Simulation summary

PBEsol0 run on BaSrZr2O6 in Pmm2, -3% uniaxial strain along [001] finished: computed band-gap energy = 5.42 eV